According to hybrid DFT (HSE06), the (100) InGaNSb surface (Pmn2_1) (film thickness 7.6 Å) (remark: doubtful: it includes the strain energy of another functional's geometry) has a surface energy of 0.25 J/m2.
According to MACE-MPA-0 (machine-learned potential), CoNi2Sn4 (C2/m) has a formation energy of -0.18 eV/atom.
At the DFT (PBEsol) level, the (110) ZrRhAu surface (I4mm) (film thickness 12.1 Å) shows a surface energy of 1.56 J/m2.
According to DFT (r2SCAN), the (10-10) Hf2GaN surface (P6_3/mmc) (film thickness 13.8 Å) has a density of states within about 0.2 eV of the Fermi level of 0.480 states/eV per atom.